compound  space group  case  functional  surface energy [J/m²]
MgY2Cu2(100) slab  No. 127  7.6 Å film  DFT-PBEsol  1.34